amorphous indium-gallium oxide (2:1 In:Ga), In atom (bonded to 6 O at 2.16 to 2.24 Å), defect-free, quenched sample 3 by LAK on r2SCAN geometries (remark: such values missed their lab check, which had only other elements; a learned potential made the glass) -> quadrupole coupling constant C_Q of ¹¹⁵In -63 MHz
In-Ga-Zn oxide (amorphous, 10:1:1 metal atomic ratio), In atom (bonded to 6 O; 2.65 Å from the defect) at two interstitial H from a split H2 (charge 0; as one H on metal and a hydroxyl; the metals nearest to either H are In at 1.9 Å, In at 2.0 Å, In at 2.5 Å, In at 2.6 Å and In at 2.7 Å) by LAK on r2SCAN geometries (remark: such values missed their lab check, which had only other elements; a learned potential made the glass) -> quadrupole coupling constant C_Q of ¹¹⁵In -208 MHz
amorphous indium-zinc oxide (2:1 In:Zn), In atom (bonded to 6 O; 3.58 Å from the defect) at an O vacancy with one H 3.7 Å away (charge -1; as H on metal; the missing O was bonded to 1 In and 2 Zn; the metals nearest to the vacant site are Zn at 1.7 Å, In at 1.8 Å, Zn at 1.8 Å, Zn at 3.0 Å and In at 3.4 Å) by HSE06 on r2SCAN geometries (remark: such values missed their lab check, which had only other elements; a learned potential made the glass; it may ionize in a larger cell; metals trap two of the electrons, and in HSE06 such forms are almost never as stable as charge +1) -> quadrupole coupling constant C_Q of ¹¹⁵In -159 MHz
amorphous In-Ga-Zn oxide (In:Ga:Zn = 3:2:1), In atom (bonded to 6 O; 3.82 Å from the defect) at an O vacancy (charge +2; the missing O was bonded to 3 In and 1 Zn; nearest metals In at 2.3 Å, In at 2.3 Å, Zn at 2.5 Å, In at 2.5 Å and Ga at 3.4 Å) by LAK on r2SCAN geometries (remark: such values missed their lab check, which had only other elements; a learned potential made the glass; includes a lasting rearrangement of the glass) -> quadrupole coupling constant C_Q of ¹¹⁵In -103 MHz
amorphous indium-zinc oxide (5:1 In:Zn), In atom (bonded to 6 O; 2.16 Å from the defect) at an O vacancy with one H 4.1 Å away (charge +1; as H on metal; the missing O was bonded to 4 In; the metals nearest to the vacant site are In at 2.2 Å, In at 2.3 Å, In at 2.5 Å, In at 2.7 Å and Zn at 2.9 Å) by LAK on r2SCAN geometries (remark: such values missed their lab check, which had only other elements; a learned potential made the glass) -> quadrupole coupling constant C_Q of ¹¹⁵In -308 MHz
In-Ga-Zn oxide (amorphous, 2:1:3 metal atomic ratio), In atom (bonded to 4 O; to 5 O without the defect; 2.75 Å from the defect) at an O vacancy holding one H (charge +1; as H on metal; the missing O was bonded to 4 In; nearest metals In at 2.1 Å, In at 2.2 Å, In at 2.4 Å, In at 2.7 Å and Zn at 3.0 Å) by r2SCAN meta-GGA (remark: such values missed their lab check, which had only other elements; a learned potential made the glass) -> quadrupole coupling constant C_Q of ¹¹⁵In -298 MHz, EFG asymmetry parameter η 0.82
In-Ga-Zn oxide (amorphous, 5:1:6 metal atomic ratio), In atom (bonded to 6 O at 2.11 to 2.30 Å), defect-free, quenched sample 6 by LAK on r2SCAN geometries (remark: such values missed their lab check, which had only other elements; a learned potential made the glass) -> quadrupole coupling constant C_Q of ¹¹⁵In -197 MHz
amorphous indium-gallium oxide (3:1 In:Ga), In atom (bonded to 4 O; 2.97 Å from the defect) at an O vacancy (charge +2; the missing O was bonded to 2 In and 1 Ga; nearest metals Ga at 2.0 Å, In at 2.5 Å, In at 3.0 Å, In at 3.2 Å and Ga at 3.4 Å) by HSE06 on r2SCAN geometries (remark: such values missed their lab check, which had only other elements; a learned potential made the glass; includes a lasting rearrangement of the glass) -> quadrupole coupling constant C_Q of ¹¹⁵In -259 MHz
amorphous indium-gallium oxide (1:1 In:Ga), In atom (bonded to 5 O; 2.08 Å from the defect) at an O vacancy (charge +2; the missing O was bonded to 3 In and 1 Ga; nearest metals In at 2.1 Å, Ga at 2.2 Å, In at 2.3 Å, In at 2.6 Å and Ga at 3.4 Å) by r2SCAN meta-GGA (remark: such values missed their lab check, which had only other elements; a learned potential made the glass) -> quadrupole coupling constant C_Q of ¹¹⁵In 291 MHz, EFG asymmetry parameter η 0.66
In-Ga-Zn oxide (amorphous, 2:3:1 metal atomic ratio), In atom (bonded to 6 O; to 5 O without the defect; 3.71 Å from the defect) at interstitial H (charge -1; as a hydroxyl; nearest metals Ga at 2.1 Å, Ga at 2.3 Å, In at 2.4 Å, Zn at 2.7 Å and Zn at 3.2 Å) by r2SCAN meta-GGA (remark: such values missed their lab check, which had only other elements; a learned potential made the glass; the structure isn't a minimum in HSE06; metals trap two of the electrons, and in HSE06 such forms are almost never as stable as charge +1; the sign means little, as η is near 1) -> quadrupole coupling constant C_Q of ¹¹⁵In -233 MHz, EFG asymmetry parameter η 0.90
amorphous indium-zinc oxide (1:5 In:Zn), In atom (bonded to 6 O at 2.07 to 2.42 Å), defect-free, quenched sample 5 by r2SCAN with semicore states (remark: such values missed their lab check, which had only other elements; a learned potential made the glass) -> quadrupole coupling constant C_Q of ¹¹⁵In -313 MHz
low-density non-crystalline InGaZnO4 (mass density 5.24 g/cm³), In atom (bonded to 6 O; to 5 O without the defect; 2.60 Å from the defect) at interstitial H (charge +1; as a hydroxyl; nearest metals Ga at 2.4 Å, In at 2.6 Å, Zn at 2.7 Å, Ga at 2.9 Å and Zn at 3.4 Å) by HSE06 on r2SCAN geometries (remark: such values missed their lab check, which had only other elements; a learned potential made the glass; the sign means little, as η is near 1) -> quadrupole coupling constant C_Q of ¹¹⁵In 257 MHz
amorphous In-Zn oxide (In:Zn = 1:3), In atom (bonded to 6 O at 2.10 to 2.52 Å), defect-free, quenched sample 5 by r2SCAN with semicore states (remark: such values missed their lab check, which had only other elements; a learned potential made the glass) -> quadrupole coupling constant C_Q of ¹¹⁵In 121 MHz
In-Ga-Zn oxide (amorphous, 2:1:1 metal atomic ratio), In atom (bonded to 5 O at 2.05 to 2.36 Å), defect-free, quenched sample 8 by r2SCAN with semicore states (remark: such values missed their lab check, which had only other elements; a learned potential made the glass) -> quadrupole coupling constant C_Q of ¹¹⁵In 198 MHz
non-crystalline In2O3, In atom (bonded to 5 O and 1 H; to 5 O without the defect; 1.98 Å from the defect) at an O vacancy holding one H (charge +1; as H on metal; the missing O was bonded to 4 In; nearest metals In at 2.3 Å, In at 2.4 Å, In at 2.5 Å, In at 2.6 Å and In at 3.5 Å) by r2SCAN meta-GGA (remark: such values missed their lab check, which had only other elements; a learned potential made the glass) -> quadrupole coupling constant C_Q of ¹¹⁵In -264 MHz, EFG asymmetry parameter η 0.47
In-Ga-Zn oxide (amorphous, 4:1:1 metal atomic ratio), In atom (with a share of the trapped electrons; neighbours O at 2.05, 2.18 and 2.24 Å; nearest metal In at 2.69 Å; 2.12 Å from the defect) at an O vacancy holding one H (charge -1; as H on metal; the missing O was bonded to 4 In; nearest metals In at 1.8 Å, In at 2.1 Å, In at 2.5 Å, In at 2.5 Å and Ga at 3.4 Å) by r2SCAN meta-GGA (remark: such values missed their lab check, which had only other elements; a learned potential made the glass; it may ionize in a larger cell; metals trap two of the electrons, and in HSE06 such forms are almost never as stable as charge +1) -> quadrupole coupling constant C_Q of ¹¹⁵In -405 MHz, EFG asymmetry parameter η 0.34
amorphous In-Ga oxide (In:Ga = 1:2), In atom (bonded to 6 O at 2.09 to 2.39 Å), defect-free, quenched sample 4 by r2SCAN with semicore states (remark: such values missed their lab check, which had only other elements; a learned potential made the glass) -> quadrupole coupling constant C_Q of ¹¹⁵In 243 MHz
In-Ga-Zn oxide (amorphous, 3:1:1 metal atomic ratio), In atom (bonded to 5 O at 2.08 to 2.23 Å), defect-free, quenched sample 7 by r2SCAN with semicore states (remark: such values missed their lab check, which had only other elements; a learned potential made the glass; the sign means little, as η is near 1) -> quadrupole coupling constant C_Q of ¹¹⁵In 177 MHz
In-Ga-Zn oxide (amorphous, 2:1:2 metal atomic ratio), In atom (bonded to 5 O; 3.41 Å from the defect) at an O vacancy with one H 3.5 Å away (charge -1; as H on metal; the missing O was bonded to 1 In, 1 Ga and 1 Zn; the metals nearest to the vacant site are Zn at 1.7 Å, In at 1.9 Å, In at 2.4 Å, Zn at 3.3 Å and In at 3.4 Å) by LAK on r2SCAN geometries (remark: such values missed their lab check, which had only other elements; a learned potential made the glass; it may ionize in a larger cell; metals trap two of the electrons, and in HSE06 such forms are almost never as stable as charge +1) -> quadrupole coupling constant C_Q of ¹¹⁵In 181 MHz
amorphous indium-zinc oxide (1:2 In:Zn), In atom (bonded to 6 O; 2.69 Å from the defect) at interstitial H (charge +1; as a hydroxyl; nearest metals Zn at 2.4 Å, Zn at 2.5 Å, Zn at 2.6 Å, Zn at 2.7 Å and In at 2.7 Å) by r2SCAN meta-GGA (remark: such values missed their lab check, which had only other elements; a learned potential made the glass) -> quadrupole coupling constant C_Q of ¹¹⁵In -184 MHz, EFG asymmetry parameter η 0.28
amorphous In-Zn oxide (In:Zn = 1:1), In atom (bonded to 5 O; to 6 O without the defect; 2.81 Å from the defect) at an O vacancy (charge +2; the missing O was bonded to 2 In and 2 Zn; nearest metals Zn at 2.1 Å, Zn at 2.2 Å, In at 2.3 Å, In at 2.8 Å and In at 3.3 Å) by r2SCAN meta-GGA (remark: such values missed their lab check, which had only other elements; a learned potential made the glass) -> quadrupole coupling constant C_Q of ¹¹⁵In 189 MHz, EFG asymmetry parameter η 0.41